DFT results

compound & space group & system & functional & result \\
\hline
Ag$_2$ZnI$_4$ & #82 & - & HISS+SOC & theoretical band gap 3.26 eV \\
Al$_4$NP$_2$As & #115 & at the lattice parameters of Ga$_4$NP$_2$As & SCAN0 & theoretical band gap 2.49 eV \\
Ga$_2$PSb & #115 & - & PBEsol & volume 24.1 Å³ per atom \\
B$_2$Al$_2$PSb$_2$As & #5 & - & DD-RSH-CAM+SOC & theoretical smallest direct gap 0.730 eV \\